Calculated properties

Within r2SCAN, germanium replacing gallium (9-fold site) in AlGa$_{2}$Sr$_{2}$ in C2/m (1 in 12) is found to have a lattice constant a of 11.49 Å, a lattice constant b of 4.656 Å, a lattice constant c of 11.40 Å, a mean distance from the doped site to its 2 nearest neighbours of 2.710 Å and a change in volume per atom of -0.587 %. CrTiHf$_{2}$N$_{4}$ in I-4m2 was studied in r2SCAN, where its lattice constant a equals 4.411 Å, its lattice constant c equals 8.738 Å, its density equals 10.02 g/cm³, its mean distance to the nearest neighbour equals 2.162 Å and its shortest distance between two atoms equals 2.127 Å. Ni$_{3}$Co$_{3}$Mn$_{2}$ in P4mm was studied in r2SCAN, where its lattice constant a equals 3.542 Å and its lattice constant c equals 7.287 Å. Within r2SCAN, Cu substituting for Pt in Pt2Al in Fm-3m (1 in 16) is found to have a lattice constant a of 5.767 Å, a mean distance from the doped site to its 4 nearest neighbours of 2.519 Å and a change in volume per atom of -0.508 %. AuZr$_{2}$Hf in P4/mmm was studied in r2SCAN, where its lattice constant a equals 3.219 Å, its lattice constant c equals 8.205 Å, its density equals 10.90 g/cm³, its mean distance to the nearest neighbour equals 3.026 Å and its mean distance from Au to its 12 nearest neighbours equals 3.064 Å. Cu$_{5}$Rh$_{4}$ in I4/mmm was studied in r2SCAN, where its lattice constant a equals 7.870 Å, its lattice constant c equals 3.684 Å, its density equals 10.62 g/cm³, its mean distance to the nearest neighbour equals 2.588 Å and its mean distance from Cu to its 12 nearest neighbours equals 2.613 Å. Within r2SCAN, Zr$_{2}$Hf$_{3}$C$_{3}$N$_{2}$ in P1 is found to have a lattice constant a of 3.268 Å, a lattice constant b of 3.269 Å and a lattice constant c of 13.49 Å. Within r2SCAN, silver replacing gold in AuCl in I4$_{1}$/amd (1 in 16) is found to have a lattice constant a of 6.883 Å, a lattice constant c of 8.665 Å, a mean distance from the doped site to its 2 nearest neighbours of 2.401 Å and a change in volume per atom of -0.353 %. Within PBEsol, MgPt4Pd4 in I4/mmm is found to have a lattice constant a of 8.327 Å, a lattice constant c of 3.841 Å, a density of 15.34 g/cm³, a mean distance to the nearest neighbour of 2.742 Å and a mean distance from Pd to its 12 nearest neighbours of 2.755 Å. Al$_{3}$FeTi$_{3}$Si$_{2}$ in P-62m was studied in r2SCAN, where its lattice constant a equals 6.391 Å and its lattice constant c equals 3.725 Å. Within r2SCAN, Bi$_{2}$Ba$_{5}$OSe in P4/mmm is found to have a lattice constant a of 5.214 Å and a lattice constant c of 12.63 Å. Within r2SCAN, Sn$_{3}$Al$_{2}$Zn$_{3}$N$_{8}$ in P-4 is found to have a lattice constant a of 4.667 Å and a lattice constant c of 9.306 Å. NbLi$_{3}$O$_{4}$ in C2/m was studied in PBEsol, where its lattice constant a equals 9.773 Å, its lattice constant b equals 3.033 Å, its lattice constant c equals 5.086 Å, its density equals 4.007 g/cm³, its mean distance to the nearest neighbour equals 1.985 Å and its mean distance from Nb to its 6 nearest neighbours equals 1.993 Å. TiClI$_{2}$ in Cmcm was studied in r²SCAN+D3(BJ), where its lattice constant a equals 12.77 Å, its lattice constant b equals 6.497 Å and its lattice constant c equals 6.399 Å. Within r2SCAN, Y substituting for Sc (14-fold site) in Sc4PtCu2Ga in R-3m (1 in 16) is found to have a lattice constant a of 4.643 Å, a lattice constant c of 22.91 Å, a mean distance from the doped site to its 14 nearest neighbours of 3.108 Å and a change in volume per atom of 1.379 %. Rhodium replacing cobalt (8-fold site) in Al$_{8}$Cu$_{2}$Co$_{3}$ in Cmmm (1 in 6) was studied in r2SCAN, where its lattice constant a equals 8.072 Å, its lattice constant b equals 11.36 Å, its lattice constant c equals 4.053 Å, its mean distance from the doped site to its 8 nearest neighbours equals 2.509 Å and its change in volume per atom equals 1.401 %.